First-principles data

[band alignment in G0W0 (on r2SCAN's bands)] matlockite-type bismuth oxyiodide(001): G0W0 ionization potential of the most stable surface = 7.56 eV, EA (G0W0) = 4.79 eV
[band alignment in G0W0 (on r2SCAN's bands)] Na2B3N3S [P321], (0001) surface: G0W0 ionization potential of the most stable surface = 4.90 eV, EA (G0W0) = 0.79 eV
[band alignment in G0W0 (on r2SCAN's bands)] BaSnPoO6(0001) [#149]: G0W0 ionization potential of the most stable surface = 6.28 eV, EA (G0W0) = 2.52 eV
[band alignment in G0W0 (on r2SCAN's bands)] defect chalcopyrite zinc aluminum selenide(100): G0W0 ionization potential of the most stable surface = 8.17 eV, EA (G0W0) = 4.19 eV